Calculated properties

With GGA-PBEsol, we obtain for the band of the Si-O stretch of OH bonded to Si (mixed with the motion of the slab's own bonds; bend of OH bonded to Si; 2 modes per cell) at the reacting site before the step O-SiMe3* + GaMe3 → O-GaMe2* + SiMe4 (earlier: SiMe3(NMe2) binds at O-H and loses NMe2 as HNMe2) on (101) surface of α-cristobalite SiO<sub>2</sub> with 4.9 Q³ silanols/nm² (slab model with a cell area of 1.6 nm²) (remark: not checked against measurements) an absolute IR intensity A per cell (E-field perpendicular to the surface) of 2.8 km/mol.